DFT results

NF₂⁻ formation by electron attachment to gas-phase NF₂Cl with loss of a neutral chlorine atom by B2GP-PLYP-D3(BJ)//ωB97X-D3(BJ) (remark: not checked against measurements) => 0 K thermochemical limit for the reaction 0.29 eV
dried amorphous SiO2, with strained, exposed Si and 1.4 free OH per nm², surface O atom (bonded to 2 Si, and to Hf of the adsorbate; 0.5 Å below the adsorbate-free surface's top heavy atom) beside intact adsorbed Hf(NEtMe)4, coverage 0.69 per nm² by r2SCAN ΔSCF on r2SCAN+rVV10 geometries (remark: its lab check passed, but had no case like this; one small patch, and a learned potential made the glass; the surface is metastable, as it has a lower form; at best metastable, as a reacted form is lower) => EB(O 1s) (adsorbate-free surface E_vac = 0, calibrated to one experimental line) 537.32 eV, oxygen 1s core-electron binding energy shift (ΔCEBE) from the same level in the substrate -0.85 eV, O 1s core-level shift excluding final-state screening, relative to the same line of the substrate -0.03 eV, core-hole screening contribution to the O 1s BE shift relative to the substrate signal -0.82 eV